Crystal, Space group, System, Theory, Smallest-magnitude principal value of the ¹⁷O hyperfine tensor [MHz], Principal component of A(¹⁷O) with the second-largest magnitude [MHz], Oxygen-17 hyperfine interaction tensor eigenvalue farthest from zero [MHz], Core contribution to the ¹⁷O Fermi contact term [MHz]
alpha-Al2O3, R-3c, "C on O's site next to Ca on Al's site, charge -1, spin 1, about C1 symmetry, nucleus: O with 4 Al at 1.85 to 1.97 Å, 2.66 Å from the atom with the most spin", hybrid DFT (HSE06), -12.6, -12.7, -23.5, 2.53